| crystal | symmetry | system | theory | result |
|---|---|---|---|---|
| NaH₂I | #11 | - | r2SCAN+D3(BJ) | E_form -0.81 eV per atom |
| ordered YGa₀.₇₅Al₀.₂₅ | #25 | neutral aluminum-on-yttrium antisite defect (AlY) (next to 2 Al and 5 Ga), 32-atom supercell | HSE06 hybrid DFT | density of states N(E) averaged over approximately EF ± 0.4 eV 0.546 states/eV per atom |
| MgLa₇ | #225 | neutral lanthanum-site vacancy (VLa) (next to 12 La), 32-atom supercell | r2SCAN meta-GGA | density of states N(E) averaged over approximately EF ± 0.4 eV 1.292 states/eV per atom |
| CrMo₅Ge₂ | #115 | - | TPSS | density of states N(E) averaged over approximately EF ± 0.4 eV 0.573 states/eV per atom |